Q: What does LAK on r2SCAN geometries give for an O atom (bonded to 1 Ga and 2 Zn; 3.23 Å from the defect) at interstitial H (charge -1; as a hydroxyl; nearest metals Zn at 2.5 Å, Zn at 2.6 Å, Zn at 2.7 Å, Zn at 2.8 Å and Zn at 2.9 Å) in amorphous gallium-zinc oxide (1:5 Ga:Zn) (remark: such values missed their lab check; a learned potential made the glass; metals trap two of the electrons, and in HSE06 such forms are almost never as stable as charge +1; includes a lasting rearrangement of the glass)?
A: The ¹⁷O QCC (C_Q) is 3.33 MHz.

Task: estimate the LAK on r2SCAN geometries result for an O atom (bonded to 2 Ga and 1 Zn; 3.56 Å from the defect) at an O vacancy holding one H (charge +1; as H on metal; the missing O was bonded to 3 Ga; nearest metals Ga at 1.9 Å, Ga at 2.0 Å, Ga at 2.3 Å, Ga at 3.4 Å and Ga at 3.4 Å) in amorphous gallium-zinc oxide (5:1 Ga:Zn) (remark: such values missed their lab check; a learned potential made the glass).
Answer: ¹⁷O QCC (C_Q) 3.67 MHz

Q: What does HSE06 on r2SCAN geometries give for an O atom (bonded to 3 In and 1 Zn; 2.68 Å from the defect) at an O vacancy (charge 0; the missing O was bonded to 1 In and 3 Zn; nearest metals Zn at 1.9 Å, In at 2.2 Å, Zn at 2.3 Å, Zn at 2.3 Å and In at 3.3 Å) in amorphous indium-zinc oxide (2:1 In:Zn) (remark: such values missed their lab check; a learned potential made the glass; includes a lasting rearrangement of the glass)?
A: The ¹⁷O QCC (C_Q) is 1.50 MHz.

Task: estimate the r2SCAN with semicore states result for an O atom (bonded to 4 Zn at 1.90 to 2.07 Å) in amorphous indium-zinc oxide (1:3 In:Zn) (pristine, quenched model 5) (remark: such values missed their lab check; a learned potential made the glass; the sign means little, as η is near 1).
Answer: ¹⁷O QCC (C_Q) 2.00 MHz

Q: What does r2SCAN with semicore states give for an O atom (bonded to 1 Ga and 2 Zn at 1.78 to 2.31 Å) in amorphous In-Ga-Zn oxide (In:Ga:Zn = 1:3:6) (defect-free, quenched sample 6) (remark: such values missed their lab check; a learned potential made the glass; the sign means little, as η is near 1)?
A: The ¹⁷O QCC (C_Q) is 4.37 MHz.

Q: What does r2SCAN with semicore states give for an O atom (bonded to 2 Ga and 1 Zn at 1.82 to 2.05 Å) (the higher in coupling of 2 such) in amorphous Ga-Zn oxide (Ga:Zn = 2:1) (defect-free, quenched sample 4) (remark: such values missed their lab check; a learned potential made the glass; the sign means little, as η is near 1)?
A: The ¹⁷O QCC (C_Q) is 5.02 MHz.

Q: What does HSE06 on r2SCAN geometries give for an O atom (bonded to 1 In and 2 Ga; 3.68 Å from the defect) at interstitial H (charge -1; as H on metal; nearest metals Ga at 1.6 Å, Zn at 1.8 Å, Ga at 2.8 Å, Ga at 2.9 Å and Ga at 3.0 Å) in amorphous In-Ga-Zn oxide (In:Ga:Zn = 1:4:1) (remark: such values missed their lab check; a learned potential made the glass; usually not the lowest form at this charge)?
A: The ¹⁷O QCC (C_Q) is 5.91 MHz.

Task: estimate the r2SCAN meta-GGA result for an O atom (bonded to 3 Ga; 3.86 Å from the defect) at interstitial H (charge -1; as a hydroxyl; nearest metals Ga at 2.4 Å, Ga at 2.5 Å, Ga at 2.6 Å, Ga at 2.6 Å and In at 2.8 Å) in amorphous indium-gallium oxide (1:2 In:Ga) (remark: such values missed their lab check; a learned potential made the glass; metals trap two of the electrons, and in HSE06 such forms are almost never as stable as charge +1; includes a lasting rearrangement of the glass).
Answer: ¹⁷O QCC (C_Q) 5.44 MHz and EFG asymmetry parameter η 0.76

Q: What does r2SCAN meta-GGA give for an O atom (bonded to 1 In and 3 Zn; 3.66 Å from the defect) at interstitial H (charge -1; as H on metal; nearest metals Zn at 1.6 Å, In at 2.2 Å, Zn at 2.4 Å, Zn at 3.1 Å and In at 3.3 Å) in amorphous indium-zinc oxide (1:2 In:Zn) (remark: such values missed their lab check; a learned potential made the glass; usually not the lowest form at this charge)?
A: The ¹⁷O QCC (C_Q) is 3.74 MHz and the EFG asymmetry parameter η is 0.72.

Task: estimate the LAK on r2SCAN geometries result for an O atom (bonded to 2 In and 1 Ga; to 2 In and 2 Ga without the defect; 2.49 Å from the defect) at interstitial H (charge -1; as H on metal; nearest metals Ga at 1.6 Å, In at 2.3 Å, In at 2.9 Å, In at 3.5 Å and In at 3.6 Å) in amorphous indium-gallium oxide (2:1 In:Ga) (remark: such values missed their lab check; a learned potential made the glass; usually not the lowest form at this charge; includes a lasting rearrangement of the glass).
Answer: ¹⁷O QCC (C_Q) 4.35 MHz

Q: What does LAK on r2SCAN geometries give for an O atom (bonded to 3 In and 1 Zn; 3.66 Å from the defect) at an O vacancy holding one H (charge -1; as H on metal; the missing O was bonded to 2 In, 1 Ga and 1 Zn; nearest metals In at 1.8 Å, In at 2.2 Å, Ga at 2.4 Å, Zn at 2.8 Å and Zn at 3.4 Å) in amorphous mixed oxide of indium, gallium and zinc in the atomic proportions 2:1:3 (remark: such values missed their lab check; a learned potential made the glass; it may ionize in a larger cell; metals trap two of the electrons, and in HSE06 such forms are almost never as stable as charge +1; includes a lasting rearrangement of the glass)?
A: The ¹⁷O QCC (C_Q) is 2.44 MHz.

Q: What does LAK on r2SCAN geometries give for an O atom (bonded to 4 In; to 3 In without the defect; 3.45 Å from the defect) at an O vacancy holding one H (charge -1; as H on metal; the missing O was bonded to 3 In; nearest metals In at 1.4 Å, In at 2.2 Å, In at 2.6 Å, In at 3.6 Å and Ga at 3.8 Å) in amorphous mixed oxide of indium, gallium and zinc in the atomic proportions 4:1:1 (remark: such values missed their lab check; a learned potential made the glass; metals trap two of the electrons, and in HSE06 such forms are almost never as stable as charge +1; includes a lasting rearrangement of the glass)?
A: The ¹⁷O QCC (C_Q) is 2.85 MHz.

Task: estimate the LAK on r2SCAN geometries result for an O atom (bonded to 2 Ga and 2 Zn; 3.93 Å from the defect) at an O vacancy with one H 2.3 Å away (charge -1; as H on metal; the missing O was bonded to 2 In and 1 Zn; the metals nearest to the vacant site are In at 1.6 Å, In at 1.8 Å, Zn at 2.3 Å, Zn at 2.8 Å and Zn at 3.3 Å) in amorphous mixed oxide of indium, gallium and zinc in the atomic proportions 2:1:2 (remark: such values missed their lab check; a learned potential made the glass; metals trap two of the electrons, and in HSE06 such forms are almost never as stable as charge +1).
Answer: ¹⁷O QCC (C_Q) 1.52 MHz

Task: estimate the r2SCAN meta-GGA result for an O atom (bonded to 4 In; 3.68 Å from the defect) at an O vacancy (charge 0; the missing O was bonded to 4 In; nearest metals In at 1.8 Å, In at 2.0 Å, In at 2.4 Å, In at 2.7 Å and In at 3.9 Å) in amorphous mixed oxide of indium, gallium and zinc in the atomic proportions 10:1:1 (remark: such values missed their lab check; a learned potential made the glass).
Answer: ¹⁷O QCC (C_Q) 1.54 MHz and EFG asymmetry parameter η 0.56

Q: What does r2SCAN with semicore states give for an O atom (bonded to 1 In, 1 Ga and 1 Zn at 1.83 to 2.15 Å) (the lower in coupling of 2 such) in amorphous InGaZnO4 (cooled at 3 K/ps) (defect-free, quenched sample 6) (remark: such values missed their lab check; a learned potential made the glass)?
A: The ¹⁷O QCC (C_Q) is 4.41 MHz.

Q: What does HSE06 on r2SCAN geometries give for an O atom (bonded to 3 In and 1 Ga; 3.57 Å from the defect) at an O vacancy (charge 0; the missing O was bonded to 3 In and 1 Ga; nearest metals Ga at 1.6 Å, In at 2.1 Å, In at 2.6 Å, In at 2.6 Å and Ga at 3.6 Å) in amorphous indium-gallium oxide (1:1 In:Ga) (remark: such values missed their lab check; a learned potential made the glass)?
A: The ¹⁷O QCC (C_Q) is -2.23 MHz.

Q: What does r2SCAN with semicore states give for an O atom (bonded to 3 In and 1 Ga at 2.13 to 2.16 Å) in amorphous mixed oxide of indium, gallium and zinc in the atomic proportions 2:3:1 (pristine, quenched model 6) (remark: such values missed their lab check; a learned potential made the glass)?
A: The ¹⁷O QCC (C_Q) is 2.26 MHz.

Q: What does LAK on r2SCAN geometries give for an O atom (bonded to 1 In, 1 Ga and 1 Zn; 3.03 Å from the defect) at an O vacancy holding two H (charge +2; as one H on metal and a hydroxyl; the missing O was bonded to 1 In, 1 Ga and 2 Zn; nearest metals Ga at 1.9 Å, Zn at 2.0 Å, In at 2.6 Å, Ga at 3.3 Å and Zn at 3.5 Å) in amorphous mixed oxide of indium, gallium and zinc in the atomic proportions 1:1:4 (remark: such values missed their lab check; a learned potential made the glass; the structure isn't a minimum in HSE06; the sign means little, as η is near 1)?
A: The ¹⁷O QCC (C_Q) is -4.25 MHz.

Q: What does HSE06 on r2SCAN geometries give for an O atom (bonded to 1 Ga and 2 Zn; 2.97 Å from the defect) at interstitial H (charge +1; as a hydroxyl; nearest metals Zn at 2.4 Å, Zn at 2.5 Å, Zn at 2.5 Å, Ga at 3.0 Å and Zn at 3.0 Å) in amorphous gallium-zinc oxide (1:1 Ga:Zn) (remark: such values missed their lab check; a learned potential made the glass)?
A: The ¹⁷O QCC (C_Q) is 4.88 MHz.

Task: estimate the HSE06 on r2SCAN geometries result for an O atom (bonded to 4 Zn; 3.81 Å from the defect) at an O vacancy holding two H (charge 0; as two H on metals; the missing O was bonded to 2 In and 2 Zn; nearest metals Zn at 1.9 Å, In at 2.2 Å, In at 2.5 Å, Zn at 2.7 Å and Zn at 3.6 Å) in amorphous In-Zn oxide (In:Zn = 1:5) (remark: such values missed their lab check; a learned potential made the glass).
Answer: ¹⁷O QCC (C_Q) 2.74 MHz

Q: What does HSE06 on r2SCAN geometries give for an O atom (bonded to 3 Ga; 3.73 Å from the defect) at interstitial H (charge -1; as a hydroxyl; nearest metals Ga at 2.3 Å, Zn at 2.4 Å, Ga at 2.6 Å, Ga at 2.7 Å and Zn at 2.8 Å) in amorphous gallium-zinc oxide (1:2 Ga:Zn) (remark: such values missed their lab check; a learned potential made the glass; it may ionize in a larger cell; metals trap two of the electrons, and in HSE06 such forms are almost never as stable as charge +1)?
A: The ¹⁷O QCC (C_Q) is 6.21 MHz.

Q: What does r2SCAN meta-GGA give for an O atom (bonded to 3 Ga; 3.97 Å from the defect) at an O vacancy holding two H (charge +2; as one H on metal and a hydroxyl; the missing O was bonded to 3 Ga; nearest metals Ga at 1.9 Å, Ga at 1.9 Å, Ga at 3.1 Å, Ga at 3.8 Å and Ga at 3.9 Å) in amorphous indium-gallium oxide (1:5 In:Ga) (remark: such values missed their lab check; a learned potential made the glass)?
A: The ¹⁷O QCC (C_Q) is 6.91 MHz and the EFG asymmetry parameter η is 0.18.

Q: What does LAK on r2SCAN geometries give for an O atom (bonded to 1 In, 1 Ga and 1 Zn; 2.69 Å from the defect) at interstitial H (charge -1; as H on metal; nearest metals Zn at 1.6 Å, In at 2.0 Å, Zn at 2.7 Å, Zn at 2.8 Å and Zn at 3.1 Å) in amorphous mixed oxide of indium, gallium and zinc in the atomic proportions 4:2:3 (remark: such values missed their lab check; a learned potential made the glass; usually not the lowest form at this charge; includes a lasting rearrangement of the glass; the sign means little, as η is near 1)?
A: The ¹⁷O QCC (C_Q) is 4.10 MHz.

Q: What does r2SCAN meta-GGA give for an O atom (bonded to 3 Ga; 3.08 Å from the defect) at an O vacancy holding one H (charge +1; as H on metal; the missing O was bonded to 3 In and 1 Ga; nearest metals In at 2.1 Å, In at 2.1 Å, Ga at 2.4 Å, In at 2.6 Å and In at 3.6 Å) in amorphous indium-gallium oxide (3:1 In:Ga) (remark: such values missed their lab check; a learned potential made the glass)?
A: The ¹⁷O QCC (C_Q) is 5.20 MHz and the EFG asymmetry parameter η is 0.17.

Task: estimate the HSE06 on r2SCAN geometries result for an O atom (bonded to 1 In, 1 Ga and 1 Zn; 3.97 Å from the defect) at interstitial H (charge -1; as a hydroxyl; nearest metals Ga at 2.5 Å, In at 2.6 Å, Zn at 2.6 Å, Zn at 3.0 Å and In at 3.1 Å) in amorphous mixed oxide of indium, gallium and zinc in the atomic proportions 3:2:1 (remark: such values missed their lab check; a learned potential made the glass; it may ionize in a larger cell; metals trap two of the electrons, and in HSE06 such forms are almost never as stable as charge +1; includes a lasting rearrangement of the glass).
Answer: ¹⁷O QCC (C_Q) 4.88 MHz

Task: estimate the LAK on r2SCAN geometries result for an O atom (bonded to 4 In; to 3 In without the defect; 3.66 Å from the defect) at interstitial H (charge -1; as a hydroxyl; nearest metals In at 2.4 Å, In at 2.7 Å, In at 2.8 Å, In at 2.8 Å and Zn at 3.2 Å) in amorphous In-Zn oxide (In:Zn = 5:1) (remark: such values missed their lab check; a learned potential made the glass; it may ionize in a larger cell; metals trap two of the electrons, and in HSE06 such forms are almost never as stable as charge +1; includes a lasting rearrangement of the glass).
Answer: ¹⁷O QCC (C_Q) -0.93 MHz

Task: estimate the LAK on r2SCAN geometries result for an O atom (bonded to 1 In and 3 Ga; 3.38 Å from the defect) at an O vacancy with one H 2.3 Å away (charge -1; as H on metal; the missing O was bonded to 1 In, 2 Ga and 1 Zn; the metals nearest to the vacant site are Ga at 1.6 Å, In at 1.7 Å, Ga at 2.5 Å, Zn at 2.6 Å and In at 3.7 Å) in amorphous mixed oxide of indium, gallium and zinc in the atomic proportions 1:2:1 (remark: such values missed their lab check; a learned potential made the glass; metals trap two of the electrons, and in HSE06 such forms are almost never as stable as charge +1).
Answer: ¹⁷O QCC (C_Q) 3.77 MHz

Task: estimate the HSE06 on r2SCAN geometries result for an O atom (bonded to 1 Ga and 2 Zn; 3.56 Å from the defect) at interstitial H (charge -1; as a hydroxyl; nearest metals Zn at 2.4 Å, Zn at 2.4 Å, Zn at 2.4 Å, Ga at 2.6 Å and In at 2.7 Å) in amorphous mixed oxide of indium, gallium and zinc in the atomic proportions 1:3:2 (remark: such values missed their lab check; a learned potential made the glass; metals trap two of the electrons, and in HSE06 such forms are almost never as stable as charge +1; includes a lasting rearrangement of the glass).
Answer: ¹⁷O QCC (C_Q) 5.02 MHz

Q: What does HSE06 on r2SCAN geometries give for an O atom (bonded to 3 In and 1 Zn; 3.80 Å from the defect) at interstitial H (charge -1; as H on metal; nearest metals In at 1.8 Å, Zn at 2.6 Å, In at 3.1 Å, Zn at 3.1 Å and Zn at 3.1 Å) in amorphous In-Zn oxide (In:Zn = 1:1) (remark: such values missed their lab check; a learned potential made the glass; usually not the lowest form at this charge; the sign means little, as η is near 1)?
A: The ¹⁷O QCC (C_Q) is 1.63 MHz.

Task: estimate the LAK on r2SCAN geometries result for an O atom (neighbours Ga at 1.82 Å (which has 4 O), Zn at 1.99 Å (4 O), In at 2.10 Å (5 O); 2.57 Å from the defect) at an O vacancy (charge +2; the missing O was bonded to 2 In and 1 Ga; nearest metals In at 1.4 Å, In at 2.5 Å, Zn at 2.9 Å, Ga at 3.0 Å and Zn at 3.3 Å) in amorphous mixed oxide of indium, gallium and zinc in the atomic proportions 5:1:3 (remark: such values missed their lab check; a learned potential made the glass; includes a lasting rearrangement of the glass).
Answer: ¹⁷O QCC (C_Q) 5.64 MHz and EFG asymmetry parameter η 0.23

Task: estimate the LAK on r2SCAN geometries result for an O atom (bonded to 4 In; 1.73 Å from the defect) at an O vacancy (charge +2; the missing O was bonded to 4 In; nearest metals In at 2.1 Å, In at 2.3 Å, In at 2.6 Å, In at 2.7 Å and In at 3.3 Å) in In2O3 in the amorphous state (remark: such values missed their lab check; a learned potential made the glass).
Answer: ¹⁷O QCC (C_Q) 3.15 MHz